crystal & symmetry & case & method & remark & result \\
\hline
FePd5Sb & No. 123 & - & PBEsol+DMFT & - & highest long-lived on-site d-electron moment in the paramagnetic (PM) phase 3.055 μ_B; largest equal-time local magnetic moment of any d shell 3.146 μ_B \\
TiV5Pd2 & No. 115 & Sc-on-Ti substitution (Sc_Ti), site fraction 1/4 & r²SCAN-L & - & DOS within ~0.4 eV of E_F 1.185 states/eV per atom \\
CuZnP2O7 & No. 5 & neutral Cu self-interstitial (Cu_i), periodic cell with 33 atoms & r²SCANh & - & theoretical largest eigenvalue gap in the neighborhood of the Fermi level 1.953 eV; theoretical E_gap (HOMO-LUMO) 0.141 eV; total spin magnetic moment of the cell 2 μ_B; highest spin magnetic moment among all atomic sites 0.624 μ_B \\
MgZn5S3Te3 & P3m1 & neutral Zn-on-Te antisite (site 1 of 3), 36-atom cell, from the pure elements & LDA & doubtful: it includes the strain energy of another functional's geometry & ΔE_f 3.53 eV \\
Ga4Al4As7Sb & No. 8 & neutral Ga monovacancy (VGa) (site 2 of 4), 32-atom simulation cell, with respect to the elemental phases & PBEsol & - & ΔE_f 2.49 eV \\
Ta3NbRu4 & No. 139 & - & optPBE-vdW & - & DOS within ~0.4 eV of E_F 1.050 states/eV per atom \\
SnSi2N4 & No. 11 & - & GFN1-xTB (tight binding) & doubtful: it relaxed to a cell whose proportions differ from the given one's by over 8% & K_0 110 GPa \\
SrMg2Sn2 & P4/nmm & (100) surface, 7.1 Å film & HSE06 & - & valence band maximum below the vacuum level 3.20 eV \\
Pd5Si & Cmcm & Pb substituting for Si, 1 in 6 & PBEsol & - & substitution energy E_sub 2.52 eV \\
MgCoF5 & No. 15 & neutral F monovacancy (VF) (site 3 of 3), periodic cell with 28 atoms & HSE06 & not the ground state; doubtful & theoretical largest eigenvalue gap in the neighborhood of the Fermi level 0.969 eV \\
InNbO4 & P2/c & Ga substituting for In, 1 in 4 & PBEsol & - & substitution energy E_sub -0.28 eV \\
TiSn2S2Se4 & No. 164 & P-on-Se substitution (PSe) (next to 3 Ti), site fraction 1/16 & r²SCAN+D3(BJ) & - & length of lattice vector a 3.686 Å; c lattice constant 18.06 Å; ⟨d⟩ from the doped site to its 3 NNs 2.442 Å; relative change in volume per atom -1.060 % \\
YSc4In3N8 & No. 12 & O-on-N substitution (ON) (next to 2 In, 2 Sc and 2 Y), site fraction 1/16 & HSE06 & - & substitution energy E_sub -2.23 eV \\
Au5Cu2 & No. 15 & - & PET-OMAD-S (machine-learned potential) & - & mean atomic volume 15.5 A^3/atom \\
CaZrV2O8 & No. 119 & (100) surface plane, film thickness 10.5 Å & PBEsol & - & electron affinity 4.92 eV \\
TaCuGa2 & No. 123 & Hf-on-Ta substitution (HfTa), site fraction 1/8 & r2SCAN & - & substitution energy E_sub -0.90 eV \\
ZrW2O8 & No. 31 & F-on-O substitution (FO) (site 4 of 6), site fraction 1/32 & r²SCAN+rVV10 & doubtful: it includes the strain energy of another functional's geometry & substitution energy E_sub 0.00 eV \\
ZrMo3S8 & P-6m2 & In substituting for Mo (site 2 of 2), 1 in 9 & HISS & - & DOS within ~0.4 eV of E_F 0.143 states/eV per atom \\
LiBeN & No. 14 & (001) surface plane, film thickness 9.4 Å & N12 & - & electron affinity 3.17 eV \\
Sc4Sb3Se & No. 25 & S-on-Se substitution (SSe), site fraction 1/4 & r²SCAN+SOC & - & DOS within ~0.4 eV of E_F 0.377 states/eV per atom \\
IrAsTe & No. 198 & neutral Ir-on-Te antisite (IrTe), periodic cell with 48 atoms & BEEF-vdW & - & total spin magnetic moment of the cell 0.998 μ_B; highest spin magnetic moment among all atomic sites 0.429 μ_B \\
MnSn4Te5 & No. 79 & (110) surface plane, film thickness 20.7 Å & r2SCAN & not the ground state & electron affinity 3.97 eV \\
Ca4AuZn & No. 123 & (110) surface plane, film thickness 10.3 Å & mTASK & - & E_vac − E_F 2.26 eV \\
SrMg2P2 & P-3m1 & (11-20) surface, 8.6 Å film & HSE12s & - & theoretical energy gap 2.19 eV \\
MnFeHfSi2 & I-4m2 & neutral C interstitial, 25-atom cell & HSE06 & - & DOS within ~0.4 eV of E_F 0.251 states/eV per atom; near-E_F spin polarization -7.61 %; total spin magnetic moment of the cell 27.19 μ_B; highest spin magnetic moment among all atomic sites 3.341 μ_B \\
LuH2Br & No. 166 & - & PET-OMAD-S+D3(BJ) (machine-learned potential) & without LO-TO splitting & ω_max(Γ) 1381 1/cm \\
TaGaOCl4 & No. 5 & sheet, 1 ML & TM & doubtful: it includes the strain energy of another functional's geometry & E_f -1.51 eV/atom \\
tetragonal PtS & - & Mo-on-Pt substitution (MoPt), 12.5% Mo doping & B1WC & - & total spin magnetic moment of the cell 3.994 μ_B; highest spin magnetic moment among all atomic sites 2.926 μ_B \\
ScPtPdIn & No. 216 & Cd-on-In substitution (CdIn), site fraction 1/8 & r2SCAN & - & length of lattice vector a 6.533 Å; ⟨d⟩ from the doped site to its 8 NNs 2.846 Å; relative change in volume per atom -0.151 % \\
Zr2BiAs & No. 194 & Pb-on-Bi substitution (PbBi), site fraction 1/8 & HSE06 & - & substitution energy E_sub 0.77 eV \\
Ta3Al2C & No. 213 & - & r2SCAN & - & length of lattice vector a 7.063 Å \\
Ta2Ni2GeSi & No. 26 & As-on-Si substitution (AsSi), site fraction 1/4 & optB88-vdW & - & DOS within ~0.4 eV of E_F 0.543 states/eV per atom \\